DFT results

| compound | space group | system | functional | remark | result |
|---|---|---|---|---|---|
| N_O defect in a-In-Ga-Zn-O with a cation ratio of In:Ga:Zn = 2:3:1 | - | at an O site originally bonded to Ga at 1.86 Å, Zn at 2.05 Å, In at 2.10 Å, In at 2.30 Å | DD-PBE0 | a learned potential made the glass; not checked against measurements, and a related check on crystals missed; a single hole may be bound too weakly; one site in one model | effective correlation energy U -1.07 eV |
| wurtzite AlN with Gd on 4.17% of the cation sites | - | stress-free, one quasi-random Al46Gd2N48 cell | HSE06 on r2SCAN+rVV10 geometries | this method missed its lab check; 4f levels left out | computed band gap (counting any defect levels) 5.3 eV |
| O-covered Mo(110) (0.50 ML, threefold sites, 2×1) | - | C atom (in C6H15O3Si; bonded to 3 H and C; one of 3 alike) of reacted Si(OEt)4 (split into C6H15O3Si (on Mo and O) and C2H5O (on Mo)), coverage 0.89 per nm² | PBEsol ΔSCF on r2SCAN+rVV10 geometries | not checked against measurements; other products may be lower; the hole is probably overscreened in this small cell; a charge-transfer final state, so the main line may lie higher | core-level C 1s binding-energy shift (relative to C bonded to 3 H and C in gaseous Si(OEt)4, after adding the adsorbate-free surface's work function) 0.36 eV |
| Si(100)-(2×1), with one OH and one H on each dimer, and every OH on the same side of the row | - | N atom (bonded to 2 C and Zr; accepting an H bond from O; one of 4 alike) of intact adsorbed Zr(NMe2)4, coverage 0.85 per nm² | r2SCAN ΔSCF on r2SCAN+rVV10 geometries | not checked against measurements; at best metastable, as a reacted form is lower | core-level N 1s binding-energy shift (relative to N bonded to 2 C and Zr in gaseous Zr(NMe2)4) -0.82 eV; initial-state part of the N 1s shift (relative to N bonded to 2 C and Zr in gaseous Zr(NMe2)4) 0.26 eV; final-state (screening) part of the N 1s shift (relative to N bonded to 2 C and Zr in gaseous Zr(NMe2)4) -1.08 eV |
| In-Ga-Zn oxide (amorphous, 4:2:3 metal atomic ratio) | - | O atom (bonded to 3 In and 1 Zn; 3.29 Å from the defect) at an O vacancy (charge 0; the missing O was bonded to 3 In and 1 Zn; nearest metals Zn at 1.8 Å, In at 2.1 Å, In at 2.6 Å, In at 2.7 Å and Ga at 3.1 Å) | r2SCAN | such values missed their lab check; a learned potential made the glass | quadrupole coupling C_Q of ¹⁷O -2.45 MHz; field-gradient asymmetry η 0.87 |
| reaction RhCp(CO)2(g) + 5 O2(g) → Rh(s) + 5 CO2(g) + 2 CO(g) + 5/2 H2(g) | - | - | ωB97M(2) with measured sublimation enthalpies | the same calculation in ωB97M-V missed its lab check | reaction enthalpy at 298 K -20.41 eV |
| Al₂Pt | Fm-3m, no. 225 | 0.2 at.% excess Pt | r2SCAN + transition-state theory with r2SCAN vibrations | this method missed its lab check on diffusion in compounds; a lower path may exist | Arrhenius activation energy at 300 °C of the net-transport (not tracer) diffusivity of Al 2.17 eV; log10 of the net-transport (not tracer) diffusivity of Al in cm²/s at 100 °C -29.9; log10 of the net-transport (not tracer) diffusivity of Al in cm²/s at 300 °C -19.7; log10 of the net-transport (not tracer) diffusivity of Al in cm²/s at 400 °C -16.8; prefactor of the net-transport (not tracer) diffusivity of Al 0.3 cm²/s; activation volume of the net-transport (not tracer) diffusivity of Al -0.82 atomic volumes |
| wz-GaN:Ca,Zr with 8.33% Ca and 8.33% Zr as percentages of all cation sites | - | stress-free, one quasi-random Ga40Ca4Zr4N48 cell, lowest unconstrained path found for polarization reversal in 48 formula units | r2SCAN | not checked against measurements | switching barrier 87.5 meV per formula unit |
| bare (0001) face of ruthenium | - | inhibitor layer of butanethiol (bound by BuSH → C4H9S* + ½ H2), 1.57 nm² cell | rev-vdW-DF2//r2SCAN+rVV10 | r2SCAN+rVV10 missed its lab check on layers' densities and losses | reaction energy per added molecule (from 4.4 to 5.1 per nm²) -1.63 eV; reaction energy per added molecule (from 5.1 to 5.7 per nm²) -1.68 eV; reaction energy per added molecule (from 5.7 to 6.3 per nm²) 0.07 eV |
| amorphous In-Zn oxide (In:Zn = 1:5) | - | O atom (bonded to 2 In and 3 Zn at 1.99 to 2.60 Å), defect-free, quenched sample 1 | r2SCAN with semicore states | such values missed their lab check; a learned potential made the glass; the sign means little, as η is near 1 | quadrupole coupling C_Q of ¹⁷O -2.85 MHz |
| reactant complex of the gas-phase ligand exchange Cu(Me-amd) + Si2H6 → CuH + CH3NC(CH3)N(CH3)SiH2SiH3 | - | singlet; Me-amd: N,N'-dimethylacetamidinate | ωB97M-V//ωB97X-D3(BJ) | not checked against measurements | enthalpy at 298 K relative to the separated reactants -100.0 kJ/mol |
| reaction Al(iPr-amd)(C2H5)* → Al(iPr-amd)* + C2H5* on Al-terminated θ-CuAl2(001) | - | iPr-amd: N,N'-diisopropylacetamidinate | harmonic transition-state theory on optB88-vdW//rev-vdW-DF2 | the same calculation in rev-vdW-DF2 missed its lab check on barriers; the saddle has no imaginary mode on a rigid slab | log10 of the forward rate constant in s⁻¹ (200 °C) 2.6; log10 of the forward rate constant in s⁻¹ (300 °C) 4.3; log10 of the forward rate constant in s⁻¹ (400 °C) 5.5; log10 of the backward rate constant in s⁻¹ (300 °C, per site at unit coverages) 6.8 |
| decomposition of adsorbed Sc(CH₃)Br₂ to adsorbed ScBr₂ and adsorbed CH₃ on Al/Sc-terminated Al₃Sc(111) | - | - | optB88-vdW//rev-vdW-DF2 | the same calculation in rev-vdW-DF2 missed its lab check | activation barrier from the adsorbed reactant 0.63 eV |
| H atom elimination from AsH₂(CF₃) upon gas-phase electron capture to leave the AsH(CF₃)⁻ anion | - | - | r2SCAN-D4//ωB97X-D3(BJ) | not checked against measurements | thermochemical threshold energy at 0 K 1.21 eV |
| InGaZnO₄ with an amorphous structure | - | O atom (bonded to 2 Ga and 1 Zn; 1.68 Å from the defect) at interstitial H (charge -1; as a hydroxyl; nearest metals Zn at 2.6 Å, Ga at 2.7 Å, In at 2.7 Å, Zn at 2.8 Å and Ga at 2.8 Å) | HSE06 on r2SCAN geometries | such values missed their lab check; a learned potential made the glass; metals trap two of the electrons, and in HSE06 such forms are almost never as stable as charge +1 | quadrupole coupling C_Q of ¹⁷O 4.10 MHz |
| In-Ga-Zn oxide (amorphous, 2:1:2 metal atomic ratio) | - | O atom (bonded to 1 In, 1 Ga and 1 Zn; 3.37 Å from the defect) at an O vacancy (charge 0; the missing O was bonded to 3 In and 1 Ga; nearest metals Ga at 1.6 Å, In at 1.9 Å, In at 2.4 Å, In at 2.4 Å and Ga at 3.5 Å) | r2SCAN | not checked against measurements; a learned potential made the glass; with the core hole its sign may differ | initial-state O 1s binding-energy shift (relative to its element's mean in the defect-free film) -0.35 eV; initial-state O 1s binding-energy shift (relative to the same atom without the defect) 0.17 eV |